Computed values

- SnZnO2 [C2/m]: B3LYP computed band gap E$_{g}$ 1.83 eV
- MnTiO3 [R3c], -3% biaxial strain in the (0001) plane: DFT (PBE) (remark: doubtful) hole effective mass m$_{h}$* harmonically averaged over directions 4.567 m₀
- Al4NPAs2 [R3m], at 3 GPa: B3LYP computed minimum direct band gap 0.929 eV
- Ag5 Au3 [No. 6], uniaxial strain ∥ [100]: +1%: DFT (PBEsol) volume per atom 16.8 Å³ per atom
- Cl1 Ga2 N1 [No. 187]: r2SCAN+rVV10 ρ 3.936 g/cc, average nearest-neighbor distance 2.196 Å, lattice parameter a 3.228 Å, c-axis length 17.66 Å, ⟨d⟩ from the Cl site to its 3 NNs 2.528 Å
- Cl3 Cs1 Sr1 [No. 63]: DFT (PBEsol) computed minimum direct band gap 5.331 eV
- Bi2 Fe1 O6 Sc1 [No. 146], +2% biaxial strain parallel to (0001): PBE+U highest spin moment of any atom 4.237 μ_B
- PtPdAuCd [P2/m]: PW91 electronic DOS in a window of about ±0.2 eV centered on the Fermi energy 0.484 states/eV per atom, average v$_{F}$ 5.941 10⁵ m/s
- As2 Ta1 W1 [No. 25], uniaxial strain ∥ [001]: -1.5%: DFT (PBEsol) electronic DOS in a window of about ±0.2 eV centered on the Fermi energy 0.398 states/eV per atom, average v$_{F}$ 4.592 10⁵ m/s, energy difference ΔE with respect to the unstrained lattice 2.421 meV/atom, uniaxial stress (+ tensile, − compressive) -3.220 GPa
- Hf3ZrCN3 [R3m]: DFT-LDA volume per atom 11.5 Å³ per atom
- Ca3 Co1 Gd1 O6 [No. 167]: PBE+U formation energy -2.94 eV per atom
- Al1 Ga2 N3 [No. 186]: DFT (PBEsol) electron effective mass m* 0.22 m₀